DFT results

According to DFT-r2SCAN, a Ga atom (bonded to 4 O at 1.81 to 1.92 Å) in amorphous In-Ga-O with In:Ga = 1:5 (quenched sample no. 7, free of defects) (remark: such values missed their lab check; a learned potential made the glass) has a C_Q(⁷¹Ga) of 17.5 MHz and a quadrupolar asymmetry parameter η_Q of 0.83.